When an O atom (bonded to 3 Al at 1.79 to 1.84 Å; 5.2 Å from the defect's centre; 3.1 Å into the amorphous Al2O3 from the interface at the Ga face (0001) of GaN) at an O vacancy (charge +2; 1.1 Å into the amorphous Al2O3 from the interface at the Ga face (0001) of GaN) in a stack of Al2O3/GaN(0001) is calculated with HSE06 ΔSCF (remark: atoms' shifts narrowly missed their lab check; one small model of the interface; the glass has partly ordered; includes a wider rearrangement of the stack), the core-level O 1s binding-energy shift (relative to the mean line inside the amorphous Al2O3 without the defect) is 0.60 eV. When an O atom (neighbours Ga at 1.86 Å (which has 5 O), In at 2.19 Å (6 O), In at 2.23 Å (4 O), In at 2.24 Å (6 O); 3.26 Å from the defect) at an O vacancy holding one H (charge -1; as H on metal; the missing O was bonded to 4 In; nearest metals In at 2.0 Å, In at 2.3 Å, In at 2.3 Å, In at 2.3 Å and In at 3.6 Å) in In-Ga-O in the amorphous phase (In:Ga at. ratio 3:1) is calculated with LAK ΔSCF on r2SCAN geometries (remark: not checked against measurements; a learned potential made the glass; it may ionize in a larger cell; metals trap two of the electrons, and in HSE06 such forms are almost never as stable as charge +1; without the cell's charged background, about 0.2 eV higher per unit of positive charge), the core-level O 1s binding-energy shift (relative to its element's mean in the defect-free film) is -0.66 eV. We ran PBEsol ΔSCF on HSE06 geometries on an O atom (bonded to 1 H at 0.98 Å, 1 Zn at 1.96 Å and 1 Ga at 1.99 Å; bonded to the added H; 1.7 Å into the amorphous InGaZnO4 from the interface) at Cu on Ga's site with added H (charge 0; spin moment 1 μB; 1.5 Å into the amorphous InGaZnO4 from the interface) in a stack of amorphous Al2O3 film on amorphous InGaZnO4 (remark: atoms' shifts narrowly missed their lab check; one small model of the interface; the mean of any spin-split line; includes a wider rearrangement of the stack) and found that its core-level O 1s binding-energy shift (relative to the same atom without the defect) is 1.96 eV. When an O atom (neighbours Ga at 1.87 Å (which has 4 O), Ga at 1.98 Å (4 O), Zn at 2.05 Å (3 O), In at 2.18 Å (5 O); 2.54 Å from the defect) at an O vacancy (charge 0; the missing O was bonded to 2 In, 1 Ga and 1 Zn; nearest metals Zn at 1.7 Å, Ga at 1.7 Å, In at 2.4 Å, In at 2.4 Å and Ga at 3.3 Å) in amorphous 4:1:1 indium-gallium-zinc oxide is calculated with HSE06 ΔSCF on r2SCAN geometries (remark: not checked against measurements; a learned potential made the glass), the core-level O 1s binding-energy shift (relative to its element's mean in the defect-free film) is 0.96 eV. We ran r2SCAN ΔSCF on an O atom (of a hydroxyl; neighbours Zn at 1.94 Å (which has 4 O), In at 2.14 Å (5 O); H at 0.976 Å; 0.98 Å from the defect) at interstitial H (charge -1; as a hydroxyl; nearest metals Zn at 2.3 Å, In at 2.5 Å, Ga at 2.8 Å, In at 3.0 Å and Zn at 3.2 Å) in amorphous 5:1:6 indium-gallium-zinc oxide (remark: a learned potential made the glass; it may ionize in a larger cell; metals trap two of the electrons, and in HSE06 such forms are almost never as stable as charge +1; includes a lasting rearrangement of the glass; without the cell's charged background, about 0.2 eV higher per unit of positive charge) and found that its core-level O 1s binding-energy shift (relative to its element's mean in the defect-free film) is 1.31 eV. When a random atom in amorphous 1:1:4 indium-gallium-zinc oxide (pristine) is calculated with r2SCAN ΔSCF (remark: not checked against measurements; a learned potential made the glass), the core-level O 1s binding-energy shift (relative to its element's mean in the defect-free film, mean over the 3 sites where it's bonded to 1 In, 2 Ga and 1 Zn) is 0.29 eV, the core-level O 1s binding-energy shift (relative to its element's mean in the defect-free film, mean over the 6 sites where it's bonded to 1 In, 1 Ga and 1 Zn) is -0.08 eV, the core-level O 1s binding-energy shift (relative to its element's mean in the defect-free film, mean over the 4 sites where it's bonded to 1 In, 1 Ga and 2 Zn) is 0.17 eV and the core-level Zn 2p binding-energy shift (relative to its element's mean in the defect-free film, mean over 12 sites) is 0.00 eV. We ran LAK ΔSCF on r2SCAN geometries on an O atom (neighbours Ga at 1.92 Å (which has 5 O), Ga at 2.05 Å (4 O), In at 2.19 Å (6 O), In at 2.21 Å (4 O); 2.43 Å from the defect) at an O vacancy holding one H (charge +1; as H on metal; the missing O was bonded to 1 In and 2 Ga; nearest metals Ga at 1.6 Å, In at 2.1 Å, Ga at 2.1 Å, In at 3.5 Å and Ga at 3.7 Å) in amorphous In-Ga oxide (In:Ga = 1:1) (remark: not checked against measurements; a learned potential made the glass; without the cell's charged background, about 0.2 eV higher per unit of positive charge) and found that its core-level O 1s binding-energy shift (relative to its element's mean in the defect-free film) is 0.41 eV. We ran LAK ΔSCF on r2SCAN geometries on an O atom (neighbours Zn at 1.94 Å (which has 4 O), Zn at 1.95 Å (5 O), Ga at 1.97 Å (5 O), In at 2.50 Å (4 O); 3.4 Å from the defect) at an O vacancy holding one H (charge -1; as H on metal; the missing O was bonded to 1 In, 1 Ga and 1 Zn; nearest metals Ga at 1.5 Å, In at 1.8 Å, Zn at 2.3 Å, In at 3.4 Å and Ga at 3.6 Å) in amorphous 1:4:1 indium-gallium-zinc oxide (remark: not checked against measurements; a learned potential made the glass; metals trap two of the electrons, and in HSE06 such forms are almost never as stable as charge +1; without the cell's charged background, about 0.2 eV higher per unit of positive charge) and found that its core-level O 1s binding-energy shift (relative to its element's mean in the defect-free film) is -0.81 eV.